DFT results

With SevenNet-0 (machine-learned potential), we obtain for Ni2PdSi2 (P4/mbm, tetragonal) a shear modulus (Hill average) of 44.19 GPa, a Young's modulus (Hill average) of 122.6 GPa, an elastic constant C11 of 226.5 GPa, an elastic constant C12 of 179.2 GPa, an elastic constant C13 of 139.0 GPa and an elastic constant C33 of 268.7 GPa.

Calculations on MgIrZn (I4mm, tetragonal) with PET-OMAD-S (machine-learned potential) yield a shear modulus (Hill average) of 58.08 GPa, a Young's modulus (Hill average) of 148.8 GPa, an elastic constant C11 of 174.5 GPa, an elastic constant C12 of 109.2 GPa, an elastic constant C13 of 90.92 GPa and an elastic constant C33 of 121.5 GPa.